Simulation summary

transition-state theory on r2SCAN+rVV10 predicts that the reaction Ru(tmm)(CO)3 → Ru(tmm)(CO)2* + CO (Ru(tmm)(CO)3 = tricarbonyl(trimethylenemethane)ruthenium) at a full inhibitor layer of CF3COOH (bound by CF3COOH + OH* → C2O2F3* + H2O; 3.4 per nm²) on amorphous SiO2 with 4.1 OH per nm² (1.45 nm² cell, gas at 10 Pa) (remark: not checked against measurements; an unconfirmed saddle; one patch of a glass that a learned potential made; the slab has a lower form; with estimated vibrations) has a log10 of the forward prefactor in s⁻¹ at 250 °C, with the adsorbed state as the initial state of 11.9 and a lg(k/s⁻¹) for the reaction starting from the adsorbed state, 250 °C of -9.5.
r2SCAN+SOC predicts that La2Pd2In (space group #127) (r2SCAN structure) has a G/A (ballistic) across (001) of 0.389 ×10¹⁵ S/m², a G/A (ballistic) across (100) of 0.381 ×10¹⁵ S/m², a G/A (ballistic) across (110) of 0.385 ×10¹⁵ S/m², a G/A (ballistic) across (101) of 0.408 ×10¹⁵ S/m² and a G/A (ballistic) across (111) of 0.416 ×10¹⁵ S/m².
HSE06-D3(BJ)//r2SCAN+rVV10 gives the reaction O-GaCl2* + H2O → O-GaCl(OH)* + HCl (co-reactant's ligand exchange; following O-H* + GaCl3 → O-GaCl2* + HCl; the grafted Ga is bonded to one O and one OH of the surface) on amorphous InGaZnO4 with 6.9 OH per nm² (1.16 nm² cell) (remark: r2SCAN+rVV10 missed its lab check on barriers; one patch of a glass that a learned potential made; the barrier may be largely the molecule's release from another site) a forward barrier from the adsorbed state of 1.18 eV, a relative energy of the TS (separated reactants = 0) of 0.34 eV, a reverse energy barrier from the product state before desorption of 0.03 eV and an overall energy barrier including desorption (largest rise from any state to a subsequent one) of 1.62 eV.
detailed balance with unit sticking on optB88-vdW//rev-vdW-DF2 predicts that RhI3 adsorbed on Si-terminated MnP-type RhSi(011) (axes b < a < c) (remark: the same calculation in rev-vdW-DF2 missed its lab check on binding energies) has a log10 of the desorption rate constant in s⁻¹ at 200 °C of -34.7, a log10 of the desorption rate constant in s⁻¹ at 300 °C of -25.5 and a log10 of the desorption rate constant in s⁻¹ at 400 °C of -19.1.
transition-state theory on optB88-vdW//r2SCAN+rVV10 gives the reaction toluidine → toluidine* (which only swaps a proton with the surface; toluidine = p-toluidine) on amorphous HfO2 surface with an OH density of 6.7 nm⁻² (1.19 nm² cell, gas at 10 Pa) (remark: r2SCAN+rVV10 missed its lab check on sticking probabilities; one patch of a glass that a learned potential made; other bonds change too; the product can fall back, so it assumes a further step that takes 1 s; the step only swaps a proton, and leaves the molecule whole) a log₁₀ of the net reaction rate per surface site (s⁻¹) at 150 °C, side reactions ignored of -0.9, a log₁₀ of the net reaction rate per surface site (s⁻¹) at 250 °C, side reactions ignored of -0.6, a log₁₀ of the net reaction rate per surface site (s⁻¹) at 350 °C, side reactions ignored of -2.7 and a log₁₀ of the net reaction rate per surface site (s⁻¹) at 450 °C, side reactions ignored of -4.4.
rev-vdW-DF2 gives the reaction Ta(NH3)I2* → Ta(NH3)I* + I* on N-terminated ε-TaN(10-11) a transition-state Ta–I bond length for the bond being broken of 3.30 angstrom, a magnitude of the TS imaginary frequency with the slab atoms held fixed of 17 1/cm, a net adsorbate charge at the transition state from Bader analysis of 0.29 e and a zero-point energy correction to the forward activation energy of -0.01 eV.
PBEsol on HSE06 geometries gives a boron-vacancy complex (B(Si)–V(Si)) in elemental silicon (Si) (charge 0, spin 1/2, about Cs symmetry, nucleus: Si with 4 Si at 2.36 Å, 3.81 Å from the atom with the most spin) a N↑ − N↓ in the atom's Voronoi cell of 0.032 electrons.
LAK on r2SCAN geometries predicts that a Zn atom (bonded to 5 O at 1.93 to 2.28 Å) in amorphous In-Ga-Zn oxide (In:Ga:Zn = 2:1:1) (defect-free, quenched sample 3) (remark: such values missed their lab check; a learned potential made the glass) has a zinc-67 quadrupolar coupling C_Q of -20.2 MHz.
DLPNO-CCSD(T)/CBS//B3LYP-D4 plus ωB97M-V/SMD solvation with no outer waters and a literature proton hydration energy predicts that the deprotonation of aqueous [In(C3H4N2)(H2O)5]³⁺ to give [In(C3H4N2)(OH)(H2O)4]²⁺ and H⁺ (ligand, in any protonation state: pyrazole) (remark: the same calculation in ωB97M-V/SMD missed its lab check; the method's mean absolute error on like measurements is 4.4 log units; a structure keeps a stray imaginary mode) has an acid dissociation constant (pKa) at 25 °C of -1.5.
ωB97M-V/SMD//B3LYP-D4 gives the aqueous cleavage of the Si-N bond of SiF3-NHSiH3 (a cluster model of silicon nitride) by acetic acid (3 further explicit waters, etchant at 1 mol/L, associative path) (remark: this method missed its lab check; ωB97M-V's Si-N barriers are far below those from measured etch rates) a free energy of activation ΔG_act (25 °C, max. rise from reactants or any prior minimum, even off-path) of 45.2 kJ mol⁻¹ and a per-bond log10 TST rate (rate in s⁻¹) for 1 M etchant at T = 25 °C of 4.9.
binary-encounter-Bethe (BEB) theory on Hartree-Fock orbitals with an ωB97M-V threshold predicts that gaseous GaH(OMe)2 (name: hydridodimethoxogallium) (remark: not checked against measurements) has a total electron-impact ionization cross section at the peak of 11.6 Å² and an E(σ_max) for electron-impact ionization of 86 eV.
r2SCAN with half a core hole predicts that an O atom (neighbours Ga at 1.85 Å (which has 5 O), Ga at 1.94 Å (5 O), Ga at 2.00 Å (5 O)) in amorphous form of Ga2O3 (defect-free, quenched sample 3, 1 eV broadening, energy scale calibrated to ZnO's measured peak) (remark: such values missed their lab check; a learned potential made the glass) has an oxygen K-edge photoabsorption onset (defined by σ reaching 0.25 Mb) of 533.00 eV, an O K-edge XAS centroid (528–548 eV) of 539.21 eV, an energy position of peak 1 of 2 in the O K-edge X-ray absorption near-edge structure of 535.1 eV and a position of the 2nd of 2 oxygen K-edge absorption peaks of 538.6 eV.